{"compound": "olivine-type Ca2SnS4", "method": "r2SCAN+rVV10", "mean Bader charge on calcium atoms [e]": 1.55, "mean Bader charge on tin atoms [e]": 1.61, "mean Bader charge on sulfur atoms [e]": -1.17}
{"compound": "FeNi4Rh intermetallic", "space_group": "Amm2", "method": "r2SCAN", "shear modulus G [GPa]": 86.1, "Young's modulus (Y) [GPa]": 229, "Poisson's ratio": 0.33, "volumetric mass density [g cm⁻³]": 9.56, "bulk modulus under hydrostatic loading [GPa]": 220, "universal anisotropic index": 0.24}
{"compound": "sodium nickel scandium fluoride NaNiScF6", "space_group": "P-31c", "method": "HSE06", "calculated VBM–CBM gap [eV]": 6.60}
{"compound": "Hf4Co2Bi5 intermetallic", "space_group": "P2/m", "method": "r2SCAN+rVV10", "distance between the nearest hafnium and cobalt atoms [Å]": 2.53, "distance between the nearest cobalt and bismuth atoms [Å]": 2.84, "distance between the nearest hafnium and bismuth atoms [Å]": 3.03}
{"compound": "KLi2SiF8", "space_group": "P-1", "method": "r2SCAN", "volume [Å³/atom]": 12.2}
{"compound": "La3Pd4Ge2", "space_group": "C2/m", "method": "r2SCAN", "real part of the dielectric function at 633 nm": -4.9, "imaginary part of the relative permittivity at 633 nm": 13}
{"compound": "platinum gallium antimonide Pt3Ga2Sb", "space_group": "Cmcm", "method": "r2SCAN", "average atomic basin volume of platinum from Bader analysis [Å3]": 21.2, "average atomic basin volume of gallium from Bader analysis [Å3]": 13.0, "average atomic basin volume of antimony from Bader analysis [Å3]": 19.1}
{"compound": "Ge11Si18P3", "space_group": "P1", "method": "r2SCAN", "distance between the nearest silicon and phosphorus atoms [Å]": 2.24, "distance between the nearest germanium and phosphorus atoms [Å]": 2.33, "shortest Si–Si distance [Å]": 2.33, "distance between the nearest germanium and silicon atoms [Å]": 2.37}
{"compound": "Ca3NiPd8 intermetallic", "space_group": "R-3m", "method": "r2SCAN", "nickel 3d occupation number per atom": 8.8, "nickel 3d band centre (filled states only, Fermi level at zero) [eV]": -1.87, "palladium 4d occupation number per atom": 9.5, "palladium 4d band centre (filled states only, Fermi level at zero) [eV]": -2.62}
{"compound": "scandium hafnium telluride ScHf2Te4", "space_group": "C2/m", "method": "r2SCAN+rVV10", "g(EF) [per eV per atom]": 0.43}
{"compound": "Ni3IrGa2 intermetallic", "space_group": "P2/m", "method": "r2SCAN", "Js [T]": 0.070, "spin polarization of the density of states at the Fermi level [%]": -3}
{"compound": "Ca2Ni3", "space_group": "Cmce", "method": "r2SCAN", "nickel 3d occupation number per atom": 9.0, "nickel 3d band centre (filled states only, Fermi level at zero) [eV]": -1.61}
{"compound": "La3Sc2Ga4", "space_group": "C2/m", "method": "r2SCAN", "real part of the dielectric function at 633 nm": -0.03, "imaginary part of the relative permittivity at 633 nm": 20}
{"compound": "Mg3Si6As8", "space_group": "P4_332", "method": "r2SCAN", "energy above hull (E_hull) [meV per atom]": 0.0, "cohesion energy [eV per atom]": 3.63, "volumetric mass density [g cm⁻³]": 3.53}
{"compound": "PbReO4I", "space_group": "Pmn2_1", "method": "r2SCAN + SOC", "valence-band spin splitting [meV]": 8, "linear-in-k valence-band spin-splitting parameter [eV Å]": 0.16, "conduction-band spin splitting Δc [meV]": 510}
{"compound": "ytterbium yttrium chloride YbYCl6", "space_group": "C2", "method": "r2SCAN+rVV10", "ytterbium 5d occupation number per atom": 1.8, "ytterbium 4f occupation number per atom": 13.1, "centroid of the occupied Yb 4f PDOS (E_VBM = 0) [eV]": -1.32, "yttrium 4d occupation number per atom": 1.6, "chlorine 3p occupation number per atom": 5.4, "centroid of the occupied Cl 3p PDOS (E_VBM = 0) [eV]": -1.21}
{"compound": "Pt8Cu3B2", "space_group": "C2/m", "method": "r2SCAN", "volume [Å³/atom]": 14.1}
{"compound": "Pd6SbTe2", "space_group": "I4mm", "method": "r2SCAN", "tellurium 5s occupation number per atom": 1.8, "tellurium 5s band centre (filled states only, Fermi level at zero) [eV]": -12.18, "tellurium 5p occupation number per atom": 4.1, "tellurium 5p band centre (filled states only, Fermi level at zero) [eV]": -4.04}
{"compound": "SiH2Cl6", "space_group": "C2/c", "method": "r2SCAN+rVV10 shifted to the HSE06 gap", "direct absorption onset at α = 1 μm⁻¹ [eV]": 7.23, "calculated absorption onset relative to the band gap [eV]": 0.20, "direct absorption onset at α = 10 μm⁻¹ [eV]": 7.63, "optical absorption coefficient for vertical transitions at a wavelength of 589 nm [per μm]": 0.00, "ideal solar cell efficiency for a 0.5 μm thick absorber with direct absorption only [%]": 0.0}
{"compound": "Ni5Rh2Pt5", "space_group": "C2/m", "method": "r2SCAN", "volume [Å³/atom]": 13.3}
{"compound": "Ho2CuB8O16", "space_group": "Pbam", "method": "HSE06", "remark": "4f moments left out", "largest sphere-integrated Cu moment magnitude [μB]": 0.78}
{"compound": "francium potassium tin oxide FrKSnO3", "space_group": "C2/c", "method": "r2SCAN shifted to the HSE06 gap", "refractive index for 589 nm light polarised parallel to the a-axis": 1.80, "refractive index at 589 nm for light polarized along b": 1.83, "refractive index along c* at a wavelength of 589 nm": 1.86}
{"compound": "Ta2Ni3Ga intermetallic", "space_group": "P6_3/mmc", "method": "r2SCAN", "formation energy from the elements [eV per atom]": -0.33}
{"compound": "thallium bismuth vanadium iodide TlBiVI6", "space_group": "P312", "method": "HSE06", "calculated Eg (direct) [eV]": 2.79, "calculated electronic band gap Eg with SOC included [eV]": 1.89}
{"compound": "CuAu6Al intermetallic", "space_group": "I4/mmm", "method": "r2SCAN", "unscreened free-electron (Drude) plasma energy [eV]": 7.12, "minimum unscreened plasma energy over polarizations [eV]": 6.07, "Q_LSP (−ε′/ε″) at 633 nm": 2.3, "solar absorptivity of the opaque material [%]": 22, "VLT (10 nm film) [%]": 44, "hyperbolic spectral bandwidth Δ(ħω) [eV]": 0.00}
{"compound": "magnesium iridium silicide MgIr2Si", "space_group": "Cmcm", "method": "r2SCAN", "wavelength of the reflectance dip [nm]": 630, "reflectance at the dip [%]": 42}
{"compound": "RbZn2(SeO3)2(OH)", "space_group": "P-1", "method": "r2SCAN", "energy above hull (E_hull) [meV per atom]": 0.0, "cohesion energy [eV per atom]": 3.71, "volumetric mass density [g cm⁻³]": 4.10}
{"compound": "strontium indium phosphide SrIn2P2", "space_group": "P2_1/m", "method": "HSE06", "calculated VBM–CBM gap [eV]": 1.00}
{"compound": "C10H12Br4CuN2", "space_group": "C2/c", "method": "r2SCAN+rVV10", "Js [T]": 0.031}
{"compound": "Ba2ZnPuS5", "space_group": "Cmc21", "method": "r2SCAN+rVV10", "absolute local spin moment on Pu including SOC [μB]": 3.80, "total spin mag. moment incl. SO coupling [μB per formula unit]": 3.86}
{"compound": "barium europium aluminum oxide Ba2EuAlO5", "space_group": "P2_1", "method": "r2SCAN", "Js [T]": 0.48}
{"compound": "magnesium manganese chromium selenide MgMnCr2Se6", "space_group": "R3", "method": "r2SCAN", "magnetic moment per atom [μB/atom]": 0.90}